Crystal; Symmetry; Functional; Result
Mg5InGa2; C222; PBEsol; average distance between Mg and its 12 nearest neighbours 3.072 Å
AuCu4MgZn3; Fmm2; r2SCAN; average distance between Mg and its 12 nearest neighbours 2.719 Å
LiMgLa2Au4Zn4; C2/m; r2SCAN; "average distance between Mg and its 12 nearest neighbours 2.943 Å; average distance between Li and its 12 nearest neighbours 2.930 Å"
Pd6Au4MgAl; Amm2; r2SCAN; average distance between Mg and its 12 nearest neighbours 2.784 Å